Within r2SCAN+U, LiInMo<sub>3</sub>O<sub>8</sub> in P3m1 is found to have a V<sub>avg</sub> for complete Li removal of 3.31 V.

Within DFT (PBE), Ce<sub>2</sub>Ti<sub>3</sub>Si<sub>4</sub> in P2<sub>1</sub>/c is found to have a net magnetic moment μ of 0.00 μB/atom.

Li<sub>3</sub>Co<sub>5</sub>O<sub>8</sub> in R-3m was studied in r2SCAN meta-GGA, where its calculated density equals 5.44 g cm⁻³, its energy relative to the most stable decomposition products equals 55 meV per atom and its cohesive energy per atom equals 4.75 eV atom⁻¹.

LaTiTaO<sub>6</sub> in C2 was studied in r2SCAN meta-GGA, where its r2SCAN starting-point direct band gap equals 4.05 eV.

Within r2SCAN meta-GGA, BaCdO<sub>2</sub> in P4/mmm is found to have a net magnetic moment μ of 0.00 μB/atom.

Experiment gives MnO (manganosite, Fm-3m) a density of 5.46 g/cm³. Within r2SCAN+U, manganese monoxide (MnO) in P1 is found to have a calculated density of 3.89 g cm⁻³ and an energy relative to the most stable decomposition products of 199 meV per atom.

RbCoCl4 in C2/c was studied in r2SCAN+U+rVV10, where its atomic volume equals 24.5 Å³/atom.

Within r2SCAN meta-GGA, CsCr<sub>5</sub>Te<sub>2</sub>Se<sub>6</sub> in C2/m is found to have an atomic volume of 24.1 Å³/atom.